crystal, symmetry, system, functional, remark, surface energy σ [J m⁻²]
BaSrMgAs2, Cmc21, "(110) surface, 13.1 Å film", DFT-PBEsol, -, 0.90
hexagonal intermetallic TaIrRh, P6_3/mmc, "(10-10) face, 15.2 Å thick", PET-OMAD-S (machine-learned potential), -, 2.65
BaLaCuS3, P21/m, "(010) surface, 6.1 Å film", DFT-PBEsol, -, 0.80
Y2PtAg, P4/mmm, "(110) surface, 5.0 Å film", r2SCAN+SOC, -, 1.01
Ba3Sn2, P43212, "(100) surface, 9.8 Å film", DFT (LDA), doubtful: it includes the strain energy of another functional's geometry, 0.63
monoclinic potassium silver indium chloride KAgInCl6, C2, "(100) face, 3.5 Å thick", hybrid DFT (HSE06), doubtful: it includes the strain energy of another functional's geometry, 0.09
rhombohedral Sc2SbS, R3m, "(11-20) face, 5.6 Å thick", PET-OMAD-S (machine-learned potential), -, 1.16
monoclinic ordered K0.5Na0.5RuO3, C2/c, "(001) face, 3.4 Å thick", DFT-PBEsol, not the ground state, 0.31
orthorhombic ordered Rb0.5Li0.5Cl, Cmcm, "(100) face, 4.1 Å thick", HSEsol, doubtful: it includes the strain energy of another functional's geometry, 0.21
rhombohedral CdInPS, R3m, "(11-20) face, 6.2 Å thick", AM05, -, 0.54
orthorhombic cesium palladium sulfide Cs2PdS2, Immm, "(010) face, 7.4 Å thick", DFT-PBEsol, -, 0.41
NiAs-type ScTe, P63/mmc, "(11-20) surface, 18.2 Å film", r2SCAN+SOC, doubtful: it includes the strain energy of another functional's geometry, 0.75
tetragonal intermetallic TaV2W3, P4/mmm, "(101) face, 11.8 Å thick", DFT (r2SCAN), -, 3.28
BiAsSe, Pnma, "(110) surface, 3.5 Å film", DFT (r2SCAN), -, 0.29
tetragonal yttrium bismuth vanadium oxide YBiV2O8, I-4m2, "(100) face, 7.2 Å thick", PET-OMat-S (machine-learned potential), -, 0.39
tetragonal silver indium antimonide AgIn5Sb, I4mm, "(100) face, 8.2 Å thick", DFT-PBEsol, "doubtful: the cells may differ in a second way, such as a distortion that only some of them made, so their differences needn't come from the stated change", 0.49
orthorhombic lithium bismuth antimonide Li9BiSb2, Immm, "(001) face, 6.9 Å thick", DFT (r2SCAN), -, 0.60
rhombohedral intermetallic PtAg2Cu4, R3m, "(11-20) face, 6.8 Å thick", DFT-PBEsol, -, 1.60
hexagonal intermetallic Pd5AgSn3, P6_3/mcm, "(11-20) face, 7.9 Å thick", DFT-PBEsol, -, 1.29
tetragonal intermetallic MgHf2Ni2, P4/mbm, "(100) face, 14.4 Å thick", r2SCAN+rVV10, -, 2.31
hexagonal intermetallic MnCo3, P-6m2, "(11-20) face, 6.1 Å thick", DFT-PBEsol, "doubtful: the cells may differ in a second way, such as a distortion that only some of them made, so their differences needn't come from the stated change", 3.28
ZrNi2Sn, Fm-3m, "(110) surface, 11.0 Å film", DFT-PBEsol, -, 1.69
orthorhombic intermetallic In2Al, Fddd, "(010) face, 4.8 Å thick", hybrid DFT (HSE06), doubtful: it includes the strain energy of another functional's geometry, 0.57
tetragonal intermetallic Ag3Cu2, P4mm, "(110) face, 8.1 Å thick", hybrid DFT (HSE06), doubtful: it includes the strain energy of another functional's geometry, 0.97
orthorhombic palladium tin phosphide Pd2SnP, Pnma, "(010) face, 9.2 Å thick", DFT (r2SCAN), -, 1.02
tetragonal RbSrCl2Br, P4/mbm, "(100) face, 11.4 Å thick", sX-LDA, doubtful: it includes the strain energy of another functional's geometry, 0.28
orthorhombic ordered NiGe0.5Si0.5, Pmc2_1, "(010) face, 16.9 Å thick", DFT-PBEsol, -, 2.25
orthorhombic barium magnesium hydride BaMgH4, Cmcm, "(110) face, 3.9 Å thick", HISS, doubtful: it includes the strain energy of another functional's geometry, 0.52
tetragonal intermetallic ZrTi2Ru3, P4/mmm, "(110) face, 4.4 Å thick", DFT (r2SCAN), -, 2.35
PdCu2, I4/mmm, "(001) surface, 4.5 Å film", hybrid DFT (HSE06), doubtful: it includes the strain energy of another functional's geometry, 1.42
MnCoNi2, I4/mmm, "(100) surface, 6.9 Å film", MEAM (force field), -, 1.88
tetragonal intermetallic Y2Pd2Au, P4/mbm, "(100) face, 11.1 Å thick", DFT (LDA), doubtful: it includes the strain energy of another functional's geometry, 1.52